We ran r2SCAN on an O atom (bonded to 2 In and 2 Ga; 3.07 Å from the defect) at interstitial H (charge +1; as a hydroxyl; nearest metals Ga at 2.5 Å, In at 2.7 Å, In at 2.8 Å, Ga at 3.1 Å and In at 3.1 Å) in amorphous indium gallium oxide with an atomic In:Ga ratio of 2:1 (remark: such values missed their lab check; a learned potential made the glass; includes a lasting rearrangement of the glass) and found that its quadrupole coupling C_Q of ¹⁷O is 2.11 MHz and its field-gradient asymmetry η is 0.76.
We ran LAK on r2SCAN geometries on an O atom (bonded to 1 In and 2 Ga; 3.28 Å from the defect) at an O vacancy holding one H (charge -1; as H on metal; the missing O was bonded to 3 Ga; nearest metals Ga at 1.6 Å, Ga at 2.1 Å, Ga at 2.9 Å, In at 3.1 Å and In at 3.4 Å) in amorphous indium gallium oxide with an atomic In:Ga ratio of 1:2 (remark: such values missed their lab check; a learned potential made the glass; metals trap two of the electrons, and in HSE06 such forms are almost never as stable as charge +1; includes a lasting rearrangement of the glass) and found that its quadrupole coupling C_Q of ¹⁷O is 3.82 MHz.
When an O atom (bonded to 3 Ga; 3.77 Å from the defect) at an O vacancy holding one H (charge +1; as H on metal; the missing O was bonded to 3 Ga; nearest metals Ga at 1.9 Å, Ga at 1.9 Å, Ga at 2.2 Å, Ga at 3.2 Å and Ga at 3.4 Å) in amorphous-phase Ga2O3 is calculated with HSE06 on r2SCAN geometries (remark: such values missed their lab check; a learned potential made the glass), the quadrupole coupling C_Q of ¹⁷O is 6.69 MHz.
When an O atom (bonded to 2 In and 1 Ga; 2.47 Å from the defect) at an O vacancy with one H 2.5 Å away (charge -1; as H on metal; the missing O was bonded to 3 In; the metals nearest to the vacant site are In at 1.9 Å, In at 2.2 Å, In at 2.4 Å, In at 2.5 Å and Ga at 3.6 Å) in amorphous indium gallium zinc oxide with an atomic ratio of In:Ga:Zn = 5:1:6 is calculated with LAK on r2SCAN geometries (remark: such values missed their lab check; a learned potential made the glass; it may ionize in a larger cell; metals trap two of the electrons, and in HSE06 such forms are almost never as stable as charge +1; includes a lasting rearrangement of the glass), the quadrupole coupling C_Q of ¹⁷O is 4.85 MHz.
When an O atom (bonded to 1 In and 2 Ga; 2.17 Å from the defect) at interstitial H (charge +1; as a hydroxyl; nearest metals Zn at 2.4 Å, In at 2.5 Å, Zn at 2.6 Å, Ga at 2.8 Å and Zn at 3.5 Å) in amorphous In-Ga-Zn oxide (In:Ga:Zn = 1:3:2) is calculated with r2SCAN (remark: such values missed their lab check; a learned potential made the glass), the quadrupole coupling C_Q of ¹⁷O is 5.09 MHz and the field-gradient asymmetry η is 0.31.
When an O atom (bonded to 4 In; 3.85 Å from the defect) at interstitial H (charge -1; as a hydroxyl; nearest metals In at 2.4 Å, In at 2.7 Å, In at 2.7 Å, In at 3.3 Å and In at 3.4 Å) in amorphous indium zinc oxide with an atomic In:Zn ratio of 2:1 is calculated with r2SCAN (remark: such values missed their lab check; a learned potential made the glass; it may ionize in a larger cell; metals trap two of the electrons, and in HSE06 such forms are almost never as stable as charge +1), the quadrupole coupling C_Q of ¹⁷O is 3.05 MHz and the field-gradient asymmetry η is 0.45.
We ran r2SCAN on an O atom (bonded to 2 In, 1 Ga and 1 Zn; 3.91 Å from the defect) at interstitial H (charge +1; as a hydroxyl; nearest metals Zn at 2.4 Å, Zn at 2.5 Å, Zn at 2.7 Å, Zn at 2.8 Å and Ga at 3.1 Å) in amorphous indium gallium zinc oxide with an atomic ratio of In:Ga:Zn = 3:1:2 (remark: such values missed their lab check; a learned potential made the glass; the sign means little, as η is near 1) and found that its quadrupole coupling C_Q of ¹⁷O is -3.15 MHz and its field-gradient asymmetry η is 0.96.
We ran LAK on r2SCAN geometries on an O atom (bonded to 3 Ga; to 1 In and 3 Ga without the defect; 3.93 Å from the defect) at an O vacancy (charge +2; the missing O was bonded to 1 In and 2 Ga; nearest metals Ga at 2.5 Å, In at 2.7 Å, In at 3.4 Å, Ga at 3.6 Å and Ga at 3.7 Å) in amorphous indium gallium oxide with an atomic In:Ga ratio of 1:5 (remark: such values missed their lab check; a learned potential made the glass; includes a lasting rearrangement of the glass) and found that its quadrupole coupling C_Q of ¹⁷O is 5.11 MHz.